- Mn diffusion along the coincidence interface of Ru(0001) with β-Si3N4(0001), matched at 25:3 surface cells, rotated by 30°, Si3N4 strained by 2.6% and 2.6%: PBEsol (remark: the same calculation in r2SCAN missed its lab check; an idealized interface) energy barrier for migration along [21̄1̄0] of the pair formed by Mn on a Ru site and a Ru vacancy 2.26 eV, energy barrier for migration along [011̄0] of the pair formed by Mn on a Ru site and a Ru vacancy 2.26 eV, migration energy of the Mn interstitial or interstitialcy along [21̄1̄0] 2.26 eV, migration energy of the Mn interstitial or interstitialcy along [011̄0] 2.26 eV